When BaCa2PBi (space group P4mm) is calculated with DD-r2SCANH, the calculated VBM–CBM gap is 2.1 eV. We ran DFT (PBEsol) on TiAgAl5 (space group P4/mmm) and found that its bulk modulus B is 98 GPa.